Calculated properties

amorphous SiO2 with 4.1 OH per nm², reaction MoOF4 → MoOF3* + F* at a full inhibitor layer of (dimethylamino)trimethylsilane (bound by SiMe3(NMe2) + H* → SiC3H9* + C2H7N; 2.8 per nm²), less one molecule per cell,, 1.45 nm² cell, gas at 10 Pa by transition-state theory on HSE06-D3(BJ)//r2SCAN+rVV10 (remark: not checked against measurements; an unconfirmed saddle; one patch of a glass that a learned potential made; the product can fall back, so it assumes a further step that takes 1 s; the slab has a lower form; with estimated vibrations) → log10(net TOF / s⁻¹) at 250 °C, without competing reactions -6.6, log10(net TOF / s⁻¹) at 400 °C, without competing reactions -8.2, log10(net TOF / s⁻¹) at 550 °C, without competing reactions -9.3
amorphous Ta2O5 with 4.7 OH per nm², reaction [C2H5O]* + Ru(EtCp)2 → EtCp* + [C2H5O]Ru(EtCp) (Ru(EtCp)2 = bis(ethylcyclopentadienyl)ruthenium) at a full inhibitor layer of ethanol (bound by EtOH + OH* → C2H5O* + H2O; 4.7 per nm²), 1.27 nm² cell, gas at 10 Pa by transition-state theory on HSE06-D3(BJ)//r2SCAN+rVV10 (remark: not checked against measurements; from a constrained structure, not a true saddle; one patch of a glass that a learned potential made; the products lie above the transition state; the separated products may be too high; the slab has a lower form; with estimated vibrations) → log10(net TOF / s⁻¹) at 150 °C, without competing reactions -29.4, log10(net TOF / s⁻¹) at 250 °C, without competing reactions -24.2, log10(net TOF / s⁻¹) at 350 °C, without competing reactions -20.7
pristine Ru(0001), reaction CoCp(CO)2 → Co(C5H5)(CO)* + CO* (CoCp(CO)2 = dicarbonyl(cyclopentadienyl)cobalt) at a full inhibitor layer of (dimethylamino)trimethylsilane (bound by SiMe3(NMe2) → SiC5H14N* + ½ H2; 1.9 per nm²), less one molecule per cell,, at a gas pressure of 10 Pa, in a 1.57 nm² simulation cell by transition-state theory on optB88-vdW//r2SCAN+rVV10 (remark: not checked against measurements; its electronic state is in doubt; with estimated vibrations) → log10(net TOF / s⁻¹) at 150 °C, without competing reactions 4.3, log10(net TOF / s⁻¹) at 250 °C, without competing reactions 4.2, log10(net TOF / s⁻¹) at 350 °C, without competing reactions 4.2
pristine Mo(110), reaction Mo(CO)6 → Mo(CO)5* + CO* at a full inhibitor layer of 2,2,6,6-tetramethyl-3,5-heptanedione (enol) (bound by Hthd → C11H19O2* + ½ H2; 1.3 per nm²), less one molecule per cell,, at a gas pressure of 10 Pa, in a 1.54 nm² simulation cell by transition-state theory on optB88-vdW//r2SCAN+rVV10 (remark: not checked against measurements; from a constrained structure, not a true saddle; with estimated vibrations) → log10(net TOF / s⁻¹) at 150 °C, without competing reactions 4.2, log10(net TOF / s⁻¹) at 250 °C, without competing reactions 4.1, log10(net TOF / s⁻¹) at 350 °C, without competing reactions 4.0
pristine W(110), reaction Si2Cl6 → Si2Cl3* + Cl* + Cl* + Cl* (in which further bonds part too), at a gas pressure of 10 Pa, in a 1.13 nm² simulation cell by transition-state theory on optB88-vdW//r2SCAN+rVV10 (remark: r2SCAN+rVV10 missed its lab check on sticking probabilities; a lower, reacted state exists; other bonds change too) → log10(net TOF / s⁻¹) at 150 °C, without competing reactions 4.1, log10(net TOF / s⁻¹) at 250 °C, without competing reactions 3.7, log10(net TOF / s⁻¹) at 350 °C, without competing reactions 3.1, log10(net TOF / s⁻¹) at 450 °C, without competing reactions 2.7
clean (100) surface of TiN, reaction Ru(EtCp)(dmpd) → Ru(EtCp)* + dmpd* (Ru(EtCp)(dmpd) = (2,4-dimethylpentadienyl)(ethylcyclopentadienyl)ruthenium) at a full inhibitor layer of acetylacetone (enol) (bound by Hacac → C5H7O2* + ½ H2; 3.4 per nm²), at a gas pressure of 10 Pa, in a 1.78 nm² simulation cell by transition-state theory on rev-vdW-DF2//r2SCAN+rVV10 (remark: not checked against measurements; a surface atom is drawn up, over an unknown barrier; from a constrained structure, not a true saddle; its electronic state is in doubt; the final products' energy is unknown; with estimated vibrations) → log10(net TOF / s⁻¹) at 150 °C, without competing reactions -81.8, log10(net TOF / s⁻¹) at 250 °C, without competing reactions -66.4, log10(net TOF / s⁻¹) at 350 °C, without competing reactions -56.0
a-Si3N4 surface bearing 4.3 NH2 groups and 4.3 NH groups per nm², reaction [C4H8O]* + Ru(chd)(CO)3 → [C4H8O]Ru(chd)(CO)2* + CO (Ru(chd)(CO)3 = tricarbonyl(1,3-cyclohexadiene)ruthenium) at a full inhibitor layer of butanal (bound by butanal → C4H8O*; 0.9 per nm²), at a gas pressure of 10 Pa, in a 1.16 nm² simulation cell by transition-state theory on r2SCAN+rVV10 (remark: not checked against measurements; a structure isn't fully relaxed; from a constrained structure, not a true saddle; its edge-sharing tetrahedra may be unusually reactive; one patch of a glass that a learned potential made; the final products' energy is unknown; the slab has a lower form; with estimated vibrations) → log10(net TOF / s⁻¹) at 150 °C, without competing reactions -40.9, log10(net TOF / s⁻¹) at 250 °C, without competing reactions -33.3, log10(net TOF / s⁻¹) at 350 °C, without competing reactions -28.1
pristine Cu(111), reaction CF3C2H4SH → C3H4F3S* + H* (by S-H scission), at a gas pressure of 10 Pa, in a 0.88 nm² simulation cell by transition-state theory on r2SCAN+rVV10 (remark: this method missed its lab check on sticking probabilities; assumes that the H is carried off) → log10(net TOF / s⁻¹) at 150 °C, without competing reactions 4.4, log10(net TOF / s⁻¹) at 250 °C, without competing reactions 4.3, log10(net TOF / s⁻¹) at 350 °C, without competing reactions 4.1, log10(net TOF / s⁻¹) at 450 °C, without competing reactions 3.8